Computed values

formula	symmetry	system	method	remark	result
unsupported 3-cation-layer (111) slab cleaved from ferroelectric o-HfO2 (Pca21)	-	polar axis c, with 4 H2O taken up on each face and 1 × (H⁺ taken off on the positive face and H⁺ added on the negative face) per 45 Å² cell	HSE06 on r²SCAN+rVV10 geometries	not checked against measurements	surface formation energy (mean of both faces, relative to the crystal and free H2O at 0 K) -0.21 J/m2; E_form from bulk monoclinic P21/c and free molecular H2O at 0 K -27.3 meV per cation; parent-crystal ΔE vs. bulk monoclinic (P21/c) 72.4 meV per cation; H2O adsorption energy per cell relative to the bare film (negative = favorable) -8.401 eV
InGaZnO4 (amorphous)	-	Zn atom (bonded to 3 O and 1 H; to 4 O without the defect; 1.67 Å from the defect) at an O vacancy holding one H (charge +1; as H on metal; the missing O was bonded to 2 Ga and 1 Zn; nearest metals Zn at 2.2 Å, Ga at 2.2 Å, Ga at 2.4 Å, Zn at 2.8 Å and Ga at 3.2 Å)	DFT (r2SCAN)	not checked against measurements; a learned potential made the glass; without the cell's charged background, about 0.2 eV higher per unit of positive charge; with the core hole its sign may differ	initial-state zinc 1s core-electron binding energy minus its mean value in the film without defects 0.24 eV; initial-state ΔBE(Zn 1s) vs. the same atom without the defect 0.06 eV
single Ru atom adsorbed on Ta(110) at a biaxial strain of −3%	-	-	RPBE	not checked against measurements	ΔE_hop, easy direction 0.615 eV
the gas-phase ion-pair formation e⁻ + SnMe3(SiCl3) → SnMe3⁺ + SiCl3⁻ + e⁻	-	-	B2GP-PLYP-D3(BJ)//ωB97X-D3(BJ)	not checked against measurements	0 K thermochemical threshold energy 6.52 eV
Na + S system (two neutral atoms in free space)	-	lowest electronic state found, relative to the separate atoms	scalar-relativistic MP2	not checked against measurements	pair potential V(r) at r = 0.4 Å 850.4 eV; pair potential V(r) at r = 0.45 Å 652.1 eV; pair potential V(r) at r = 0.5 Å 503.3 eV; pair potential V(r) at r = 0.6 Å 283.5 eV; pair potential V(r) at r = 0.7 Å 163.8 eV; pair potential V(r) at r = 0.8 Å 99.20 eV
H-covered Ru(0001) (θ = 1 ML, fcc sites)	-	C atom (bonded to H and 2 N; C-N 1.33 to 1.35 Å) of intact adsorbed 1,2,4-triazole, coverage 0.99 per nm²	r²SCAN on r²SCAN+rVV10 geometries	-	Bader atomic charge q(C) in the electronic ground state 1.08 e; Bader charge of C with the core hole (hole charge included) -0.26 e; gain in QTAIM electron population of the adsorbate due to the core hole (exaggerates the charge transfer) 0.62
amorphous In-Ga-Zn oxide (In:Ga:Zn = 1:1:4)	-	Zn atom (bonded to 4 O; to 5 O without the defect; 2.12 Å from the defect) at an O vacancy (charge 0; the missing O was bonded to 4 Zn; nearest metals Zn at 1.7 Å, Zn at 1.8 Å, Zn at 2.0 Å, Zn at 2.1 Å and Zn at 2.8 Å)	HSE06 on r²SCAN geometries	such values missed their lab check; a learned potential made the glass	⁶⁷Zn quadrupolar coupling constant C_Q 14.9 MHz
BH3 on Cl-precovered Mo(110) (8.9 Cl/nm²)	-	1.12 nm² cell	rev-vdW-DF2	the layer rearranges into a higher form than its reference, and a lower one may exist	shortest B–Mo bond length between adsorbate and surface 2.26 angstrom; shortest H–Mo bond length between adsorbate and surface 1.89 angstrom; max. B-H bond length (adsorbate) 1.29 angstrom
Al3Zr	I4/mmm	interstitial N, D023 structure	PBEsol + defect scattering theory	not checked against measurements; another form has nearly the same energy	direction-averaged residual resistivity per atomic percent in the dilute limit 22.6 μΩ cm per at.%
SiC (polytype 3C, space group F-43m, dopant Sb, Si-site dopant occupancy 3.12%, concentration 1.5×10²¹ cm⁻³)	-	periodic array of neutral dopants, at the undoped r2SCAN lattice, no spin-orbit coupling	TASK on r²SCAN geometries	the same calculation in HSE06 missed its lab check	theoretical change in E_g with doping (host-like valence edge to host-like conduction edge) -0.050 eV
amorphous Al2O3 surface bearing 7.2 OH groups per nm²	-	reaction C2F3O2* + H* → CF3COOH at a full inhibitor layer of CF3COOH (bound by CF3COOH + OH* → C2O2F3* + H2O; 3.6 per nm²), 1.11 nm² cell	HSE06-D3(BJ)//r²SCAN+rVV10	r2SCAN+rVV10 missed its lab check on layers' densities and losses; one patch of a glass that a learned potential made; the slab has a lower form	activation energy 0.93 eV; ΔE_r (products adsorbed on the surface) 0.83 eV; energy of reaction to the separated products 1.60 eV; by-product desorption energy 0.77 eV
distorted cubic TaN(100) without adsorbates	-	F atom (bonded to Ta of the surface; one of 2 alike) of reacted CF4 (split into CF2 (on Ta) and 2 × F (on Ta)), coverage 0.65 per nm²	PBEsol ΔSCF on r²SCAN+rVV10 geometries	its lab check passed, but had no case like this; the thin slab distorts; the surface is metastable, as it has a lower form; the slab is probably too thin, so it may be 0.4 eV off; other products may be lower	Fermi-referenced F 1s XPS binding energy calibrated to a single measured peak 684.27 eV